| formula | system | theory | remark | result |
|---|---|---|---|---|
| bare, unpassivated (0001) surface of the α polymorph of Al2O3 | reacted AlEt3 (split into C2H5Al (on O) and 2 × C2H5 (on Al)), coverage 0.73 per nm² | r2SCAN on r2SCAN+rVV10 geometries | other products may be lower | adsorption-induced vacuum level shift ΔE_vac (relative to the surface without adsorbate) 0.75 eV |
| F-doped silicon oxide (SiOF) with 7 at.% F (amorphous Si36F8O68 model) | one triplet O2 molecule, at one cell's bottleneck, in a ring of 9 Si and 9 O atoms, centred 1.72 Å from the nearest atom of the undisturbed glass, closest contact O to F 2.45 Å, at the transition state | r2SCAN+rVV10 | the glass is a bond-switching model; the search can miss sites where the gas takes an electron or reacts | harmonic vibrational frequency of the guest's highest mode with the glass atoms frozen 1620 cm^-1; harmonic wavenumber ν̃ of the 2nd highest guest mode in a rigid glass matrix 270 cm^-1; 3rd largest harmonic wavenumber of the guest species with the host immobilized 240 cm^-1; rigid-host harmonic frequency ω of guest mode 4 (in descending order of frequency) 140 cm^-1; rigid-host harmonic frequency ω of guest mode 5 (in descending order of frequency) 80 cm^-1 |
| the gas-phase dissociative ionization e⁻ + Mg(NEt2)(OH) → Mg(OH)⁺ + NEt2 + 2 e⁻ | - | B2GP-PLYP-D3(BJ)//ωB97X-D3(BJ) | not checked against measurements | thermochemical threshold Eth(0 K) 10.46 eV |
| amorphous In-Zn mixed oxide with a molar In-to-Zn ratio of 2:1 | Zn atom (with a share of the trapped electrons; neighbours O at 2.02, 2.04 and 2.11 Å; nearest metal In at 2.65 Å; 3.28 Å from the defect) at interstitial H (charge -1; as a hydroxyl; nearest metals In at 2.5 Å, Zn at 2.6 Å, In at 2.7 Å, In at 2.9 Å and In at 2.9 Å) | r2SCAN ΔSCF | not checked against measurements; a learned potential made the glass; it may ionize in a larger cell; metals trap two of the electrons, and in HSE06 such forms are almost never as stable as charge +1; includes a lasting rearrangement of the glass; without the cell's charged background, about 0.2 eV higher per unit of positive charge | Zn 2p core-level shift (CLS) from the mean Zn binding energy in the pristine film 0.04 eV |
| gas-phase dissociation guan → (CH3)2CHNCNCH(CH3)2 + NMe2 | parent molecule: the neutral radical of the N,N'-diisopropyl-2-dimethylamidoguanidinato ligand | ωB97M-V//ωB97X-D3(BJ) | not checked against measurements | ΔE_diss(0 K) 0.77 eV |
| free-standing (100) slab of tetragonal (P42/nmc) ZrO2 with 16 cation layers | indexed on a 3.6 × 3.6 × 5.2 Å cell, bare | r2SCAN+rVV10 | the same calculation in HSE06 missed its lab check; the k-mesh can miss a band edge | ionisation energy from the bulk band edge (mean of both faces) 6.17 eV |
| gas-phase reaction Si(CH3)3(N(CH3)2) + Si(OH)2(OSiH3)2 → Si(CH3)3(OSi(OH)(OSiH3)2) + HN(CH3)2 | second reactant: a molecular model of a geminal silanol; surface modeled: silica | ωB97X-D3(BJ) | - | ΔSr(T = 298 K, P = 1 bar) -11.1 J/(mol K); vibrational zero-point term in ΔrH 3.3 kJ mol⁻¹ |
| gaseous Cu(acac)(CNMe) | name: (acetylacetonato)(methyl isocyanide)copper | B2GP-PLYP-D3(BJ)//ωB97X-D3(BJ) | not checked against measurements; the ion is at best metastable | first VDE of the corresponding monoanion 0.68 eV |